Calculated properties

formula  space group  case  theory  electron affinity [eV]
Sn2BaO3  Imma  (0 0 1) facet, 15.4 Å film  optPBE-vdW  3.19